DFT results

crystal; system; theory; remark; ΔΔE_ads vs. clean surface (positive = weaker binding) [eV]
CH3O adsorbed on Rh(211) precovered with 1.7 acac per nm²; 1.78 nm² cell, acac: acetylacetonate; optB88-vdW//rev-vdW-DF2; "the same calculation in rev-vdW-DF2 missed its lab check on clean surfaces; the clean surface's cell may differ in width"; -0.02